First-principles data

* Zr2Cu in C2/m: r2SCAN meta-GGA Zr 4d PDOS at E_F (states/eV/Zr atom) 1.05, Cu 3d PDOS at E_F (states/eV/Cu atom) 0.12